Computed values

* MoCuAl₂ (Cmmm, No. 65), neutral aluminum monovacancy (VAl), 32-atom supercell, elemental reference states: r2SCAN+rVV10 E_f 2.80 eV
* BiSb3Se4Te2 (Cm), N substituting for Se (site 2 of 4), 1 in 12: rVV10 unit-cell parameter a 7.305 Å, lattice parameter b 4.171 Å, unit cell dimension c 19.71 Å, average distance from the dopant site to its 3 nearest neighbors 2.178 Å, volume change per atom -2.372 %
* RuIrO4 (I41md), (110) surface, 11.2 Å film: HSE06 hybrid DFT theoretical bandgap energy 0.00 eV
* Mg₂ScCu (I4/mmm, No. 139), (100) surface plane, film thickness 4.5 Å: PET-OMat-S (machine-learned potential) γ_surf 0.99 J/m²
* Rh₆Ni₅ (P1̄, No. 2): HSE06 hybrid DFT theoretical bandgap energy 0.00 eV
* CoSi₄ (I4/mmm, No. 139), germanium on the silicon site (GeSi), sublattice concentration 1/20: r2SCAN meta-GGA density of states within about 0.4 eV of the Fermi energy 0.252 states/eV per atom
* NaSiGe₅ (Cmc2₁, No. 36): DFT (PBEsol) average distance between Ge and its 4 nearest neighbours 2.482 Å
* MnHgC₄N₄S₄ (P1, No. 1), neutral carbon on the nitrogen site (CN), 28-atom supercell: r2SCAN meta-GGA total spin magnetic moment of the cell 9 Bohr magnetons, maximum local spin moment 4.123 Bohr magnetons
* AlVO₄ (C2/m, No. 12), (001) surface plane, film thickness 12.1 Å: BEEF-vdW (remark: doubtful: it includes the strain energy of another functional's geometry) γ_surf 0.36 J/m²
* CaNi₄Ge₆ (I4̄2m, No. 121), (100) surface plane, film thickness 9.4 Å: HSE06 hybrid DFT density of states within about 0.2 eV of the Fermi energy 0.356 states/eV per atom
* Sr₂Pd₃Ge (R3̄m, No. 166), neutral strontium monovacancy (VSr), 24-atom supercell: r2SCAN+SOC density of states within about 0.4 eV of the Fermi energy 0.333 states/eV per atom
* LaZnRhGe₂ (I4̄m2, No. 119), (100) surface plane, film thickness 8.3 Å: r2SCAN+SOC E_vac − E_F 3.61 eV